Simulation summary

Formula	Symmetry	Case	Theory	Surface energy σ [J m⁻²]
Al2Ga4P4S3	Imm2	(110) face	DFT (r2SCAN)	0.76
HfGeBr3Cl3	R3	(11-20) face	DFT (r2SCAN)	0.13